Calculated properties

We ran transition-state theory on optB88-vdW//r²SCAN+rVV10 on HfCl4 adsorbed on a full inhibitor layer of tris(dimethylamino)(methyl)silane (bound by SiMe(NMe2)3 + H* → SiC5H15N2* + C2H7N; 1.4 per nm²), less one molecule per cell, on amorphous SiO2 with 4.1 OH per nm² (1.45 nm² cell) (remark: not checked against measurements; one patch of a glass that a learned potential made; the slab has a lower form; with estimated vibrations) and found that its Arrhenius activation energy for molecular desorption (250 °C) is 1.47 eV, its log10 of the first-order rate constant for molecular desorption in s⁻¹ at 150 °C is 0.6, its log10 of the first-order rate constant for molecular desorption in s⁻¹ at 250 °C is 3.9 and its log10 of the first-order rate constant for molecular desorption in s⁻¹ at 350 °C is 6.2.